Simulation summary

Q: What does PET-MAD-S 1.6 (machine-learned potential) give for KTlBr$_2$ [#164] (remark: without LO-TO splitting)?
A: The highest phonon wavenumber at q = 0 (without LO–TO splitting) is 131 cm-1.

Task: estimate the PET-MAD-S 1.6 (machine-learned potential) result for RbPbInP$_2$ [#115] (remark: without LO-TO splitting).
Answer: highest phonon wavenumber at q = 0 (without LO–TO splitting) 224 cm-1

Task: estimate the PET-OMAD-S (machine-learned potential) result for Ga2PAs [P3m1] (on the lattice of In2PAs) (remark: without LO-TO splitting).
Answer: highest phonon wavenumber at q = 0 (without LO–TO splitting) 254 cm-1

Q: What does optB88-vdW give for MoReTe$_4$ [#8] (remark: without LO-TO splitting)?
A: The highest phonon wavenumber at q = 0 (without LO–TO splitting) is 245 cm-1.

Q: What does DFT (PBE) give for Al$_3$NPAs [#156] (remark: without LO-TO splitting)?
A: The highest phonon wavenumber at q = 0 (without LO–TO splitting) is 653 cm-1.

Q: What does DFT (PBEsol) give for wolframite-type gallium orthotantalate (remark: without LO-TO splitting)?
A: The highest phonon wavenumber at q = 0 (without LO–TO splitting) is 823 cm-1.

Task: estimate the DFT-LDA result for AlCu [#187] (remark: without LO-TO splitting).
Answer: highest phonon wavenumber at q = 0 (without LO–TO splitting) 322 cm-1

Task: estimate the PET-OMat-S (machine-learned potential) result for VNbC$_2$ [#187] (-3% biaxial strain in the (0001) plane) (remark: without LO-TO splitting).
Answer: highest phonon wavenumber at q = 0 (without LO–TO splitting) 693 cm-1

Q: What does DFT (PBEsol) give for a free-standing 2D crystal of ordered W$_{0.5}$Mo$_{0.5}$S$_2$ (remark: without LO-TO splitting)?
A: The highest phonon wavenumber at q = 0 (without LO–TO splitting) is 460 cm-1.

Q: What does GFN1-xTB (tight binding) give for In3Al2P2As3 [R3m] (remark: without LO-TO splitting)?
A: The highest phonon wavenumber at q = 0 (without LO–TO splitting) is 394 cm-1.

Q: What does MACE-MPA-0 (machine-learned potential) give for GaB$_3$As$_3$Sb [#25] (remark: without LO-TO splitting)?
A: The highest phonon wavenumber at q = 0 (without LO–TO splitting) is 469 cm-1.

Q: What does DFT-LDA give for Ga$_3$Li [#221] (-1.6% biaxial strain in the (111) plane) (remark: without LO-TO splitting)?
A: The highest phonon wavenumber at q = 0 (without LO–TO splitting) is 346 cm-1.